Q: What does PBEsol give for an iron dopant on a silicon site in 4H-SiC (space group P63mc) (4H polytype, hexagonal (h) Si site, charge -1, 5 unpaired electrons)?
A: The minimum principal value of the onsite force-constant tensor Φii of the iron atom is 16.4 eV/Å², the on-site force constant of Fe along the intermediate principal axis is 16.8 eV/Å² and the on-site IFC of Fe (stiffest axis) is 16.8 eV/Å².

Q: What does PBEsol give for Fe on In's site in ZnInGaO4 (space group R3m) (ordered model, charge +2, 3 unpaired electrons) (remark: its small supercell probably lowers the symmetry)?
A: The minimum principal value of the onsite force-constant tensor Φii of the iron atom is 17.5 eV/Å², the on-site force constant of Fe along the intermediate principal axis is 22.4 eV/Å² and the on-site IFC of Fe (stiffest axis) is 22.5 eV/Å².

Task: estimate the PBEsol result for Fe on B's site in cubic BAs (space group F-43m) (neutral, 1 unpaired electron) (remark: rough, as its spin state depends on the k-points).
Answer: minimum principal value of the onsite force-constant tensor Φii of the iron atom 18.4 eV/Å², on-site force constant of Fe along the intermediate principal axis 18.4 eV/Å² and on-site IFC of Fe (stiffest axis) 23.4 eV/Å²